DFT results

Within GGA-PBEsol, cubic MgGa5O8 (#216) is found to have a reflectance at 589 nm of 4.434 %, a n at 589 nm of 1.175, a k (589 nm) of 0.433, a n at 193 nm of 2.342 and a k (193 nm) of 0.646.

Cd substituting for Au in AuAgF6 (R-3) (1 in 4) was studied in GGA-PBEsol (remark: doubtful), where its reflectance at 589 nm equals 36.87 %, its n at 589 nm equals 1.126, its k (589 nm) equals 1.617 and its k (193 nm) equals 0.544.

B1 ZrN was studied in SCAN, where its reflectance at 589 nm equals 94.57 %, its n at 589 nm equals 0.169, its k (589 nm) equals 3.328, its n at 193 nm equals 2.606 and its k (193 nm) equals 1.434.

Within revTPSS, Li4Ag3 (I4/mmm) is found to have a reflectance at 589 nm of 87.08 %, a n at 589 nm of 0.582, a k (589 nm) of 3.938, a n at 193 nm of 0.754 and a k (193 nm) of 1.214.

Within GGA-PBEsol, hexagonal ScAgSn (#187) is found to have a reflectance at 589 nm of 51.88 %, a n at 589 nm of 3.490, a k (589 nm) of 2.975, a n at 193 nm of 0.973 and a k (193 nm) of 2.175.

monoclinic SrP3 (#12) was studied in r2SCAN meta-GGA, where its reflectance at 589 nm equals 33.48 %, its n at 589 nm equals 3.650, its k (589 nm) equals 0.571, its n at 193 nm equals 2.083 and its k (193 nm) equals 2.283.

Within r2SCAN meta-GGA, ScHf2B6 (P-31m) is found to have a reflectance at 589 nm of 41.13 %, a n at 589 nm of 3.708, a k (589 nm) of 1.740, a n at 193 nm of 2.028 and a k (193 nm) of 1.811.

Within r2SCAN+rVV10, a substitutional cobalt atom (site 1 of 2) in hexagonal graphite (C) (6.25% Co doping) is found to have a reflectance at 589 nm of 19.97 %, a n at 589 nm of 1.607, a k (589 nm) of 1.111, a n at 193 nm of 0.835 and a k (193 nm) of 1.010.

Within r2SCAN meta-GGA, L12 AgCu3 (Pm-3m) is found to have a reflectance at 589 nm of 73.08 %, a n at 589 nm of 0.899 and a k (193 nm) of 1.411.

tetragonal CeNi2Ge2 (#139) was studied in OFR2, where its reflectance at 589 nm equals 42.06 %, its n at 589 nm equals 2.353, its k (589 nm) equals 2.236, its n at 193 nm equals 1.793 and its k (193 nm) equals 2.314.

Within r2SCAN meta-GGA, hexagonal Zr3Ti3GaBi2 (#189) is found to have a reflectance at 589 nm of 49.50 %, a n at 589 nm of 2.806, a k (589 nm) of 2.782, a n at 193 nm of 2.007 and a k (193 nm) of 2.773.

Within rev-vdW-DF2, a scandium dopant on a zirconium site in monoclinic ZrTeSe4 (#10) (1 in every 4 substituted) is found to have a reflectance at 589 nm of 50.65 %, a n at 589 nm of 4.227, a k (589 nm) of 2.635, a n at 193 nm of 1.248 and a k (193 nm) of 1.585.

Al substituting for O in SrRu2O6 (P-31m) (16.7% Al) was studied in GGA-PBEsol (remark: doubtful: two programs disagree under PBEsol), where its reflectance at 589 nm equals 46.93 %, its n at 589 nm equals 1.293, its k (589 nm) equals 2.119, its n at 193 nm equals 1.862 and its k (193 nm) equals 1.235.

monoclinic Na6AsPS8 (#6) was studied in TPSS, where its reflectance at 589 nm equals 11.96 %, its n at 589 nm equals 2.058, its k (589 nm) equals 0.000, its n at 193 nm equals 2.335 and its k (193 nm) equals 0.973.

monoclinic Mg2ZrAu2Ga2 (#12) was studied in r2SCAN meta-GGA, where its reflectance at 589 nm equals 42.75 %, its n at 589 nm equals 3.098, its k (589 nm) equals 2.203 and its k (193 nm) equals 2.011.

Within GGA-PBEsol, cubic TiMnFeAl (#216) (remark: doubtful) is found to have a reflectance at 589 nm of 52.60 % and a n at 193 nm of 1.352.

rhombohedral ordered Ba3.5Sr0.5IrS6 (#155) was studied in r2SCAN meta-GGA, where its reflectance at 589 nm equals 20.41 %, its n at 589 nm equals 2.644, its k (589 nm) equals 0.090, its n at 193 nm equals 2.066 and its k (193 nm) equals 1.544.

monoclinic Y8CoAg2 (#12) was studied in GGA-PBEsol, where its reflectance at 589 nm equals 53.80 %, its n at 589 nm equals 2.764, its k (589 nm) equals 3.125, its n at 193 nm equals 1.042 and its k (193 nm) equals 1.574.

Within SOGGA, Rh4Cu2Ag3 (Immm) is found to have a reflectance at 589 nm of 68.09 %, a n at 589 nm of 2.624, a k (589 nm) of 4.445, a n at 193 nm of 0.962 and a k (193 nm) of 1.570.

A gold dopant on a magnesium site in tetragonal MgBeZn2O4 (#121) (1 in every 4 substituted) was studied in GGA-PBEsol (remark: doubtful), where its reflectance at 589 nm equals 12.28 %, its n at 589 nm equals 2.042, its k (589 nm) equals 0.240, its n at 193 nm equals 2.094 and its k (193 nm) equals 0.542.

A magnesium dopant on a titanium site in hexagonal TiCoSi (#189) (16.7% Mg doping) was studied in BEEF-vdW, where its reflectance at 589 nm equals 54.43 %, its n at 589 nm equals 3.254, its k (589 nm) equals 3.235, its n at 193 nm equals 1.835 and its k (193 nm) equals 2.030.

Within GGA-PBEsol, Mn3Cr5Co4Ge4 (P-43m) (remark: doubtful) is found to have a reflectance at 589 nm of 64.24 %, a n at 589 nm of 5.028, a k (589 nm) of 4.461, a n at 193 nm of 1.694 and a k (193 nm) of 2.055.

Within GGA-PBEsol, tetragonal ordered SnSe0.5Te0.5 (#141) is found to have a reflectance at 589 nm of 72.64 %, a n at 589 nm of 3.465, a n at 193 nm of 1.375 and a k (193 nm) of 1.999.

rhombohedral ZnSnO3 (#167) was studied in HSE06+BSE, where its reflectance at 589 nm equals 13.11 % and its n at 589 nm equals 2.135.

Within r2SCAN meta-GGA, tetragonal In4Sn2GaBi (#115) is found to have a reflectance at 589 nm of 85.18 %, a n at 589 nm of 1.749, a k (589 nm) of 6.297, a n at 193 nm of 0.233 and a k (193 nm) of 1.940.

rhombohedral SrPbH6 (#148) was studied in GGA-PBEsol, where its reflectance at 589 nm equals 35.30 %, its n at 589 nm equals 3.157, its n at 193 nm equals 1.599 and its k (193 nm) equals 2.115.

Within r2SCAN meta-GGA, tetragonal CdSe (#136) (remark: doubtful: the k-mesh, or the interpolation on it, may be too coarse) is found to have a reflectance at 589 nm of 20.42 %, a n at 589 nm of 2.627 and a k (589 nm) of 0.224. When CdSe (phase not stated) is measured, the refractive index is 2.45 (over 1-8 um).

A germanium dopant on an arsenic site in Th3P4-type Th3As4 (1 in every 16 substituted) was studied in r2SCAN meta-GGA, where its reflectance at 589 nm equals 42.60 %, its n at 589 nm equals 4.120, its k (589 nm) equals 1.580, its n at 193 nm equals 1.763 and its k (193 nm) equals 2.628.

Within GGA-PBEsol, a neutral zirconium-site vacancy in C15 ZrMo2 (#227) (supercell of 24 atoms) is found to have a reflectance at 589 nm of 65.47 %, a n at 589 nm of 3.891, a k (589 nm) of 4.599, a n at 193 nm of 0.973 and a k (193 nm) of 2.755.

Within r2SCAN meta-GGA, cubic MgZrPdIn (#216) is found to have a reflectance at 589 nm of 43.17 %, a n at 589 nm of 2.519, a k (589 nm) of 2.312, a n at 193 nm of 1.403 and a k (193 nm) of 2.295.

A tungsten dopant on a magnesium site in MgGeO3 ilmenite (1 in every 8 substituted) was studied in r2SCAN meta-GGA (remark: doubtful: the moment doesn't fit the electron count, so bands are partly filled on this k-mesh), where its reflectance at 589 nm equals 5.723 %, its n at 589 nm equals 1.624, its k (589 nm) equals 0.072, its n at 193 nm equals 2.310 and its k (193 nm) equals 0.384.

The neutral oxygen interstitial in trigonal TaMoCN (#164) (supercell of 32 atoms) was studied in GGA-PBEsol, where its reflectance at 589 nm equals 55.89 %, its n at 589 nm equals 3.514, its k (589 nm) equals 3.389, its n at 193 nm equals 2.265 and its k (193 nm) equals 2.021.